Simulation summary

crystal; system; functional; remark; Sc(film)–Ta(electrode) contacts per unit interface area [per nm²]; minimum Sc(film)–Ta(electrode) interatomic distance d_min [angstrom]; mean contact distance d(Sc_film–Ta_electrode) [angstrom]
TaC/Ga0.67Sc0.33N/TaC stack in short circuit ((0001)-oriented wurtzite film, C-terminated (111) electrodes); 8 cation planes thick, ordered alloy with zigzag chains of the rarer cation, rock-salt TaC strained to fit the film, abrupt single-domain model, at the interface that the polarization points away from; r2SCAN+rVV10; not checked against measurements; 10.6; 3.27; 3.28